First-principles data

When an O vacancy (charge +1; the missing O was bonded to 1 In, 1 Ga and 1 Zn; nearest metals In at 1.7 Å, Zn at 1.9 Å, Ga at 2.7 Å, Zn at 2.9 Å and Zn at 3.6 Å) in amorphous InGaZnO4 of low density (4.75 g/cm³) is calculated with HSE06 on r2SCAN geometries (remark: not checked against measurements; a learned potential made the glass; this form is never the stable one in HSE06), the root-mean-square width of the entire electron spin resonance spectrum arising from indium, gallium and hydrogen hyperfine interactions is 242.6 mT, the residual In, Ga and H hyperfine-induced ESR width without the dominant nucleus (SD of the full spectrum about its centre) is 15.2 mT and the fractional spin participation ratio in a supercell of approximately 170 atoms is 0.041.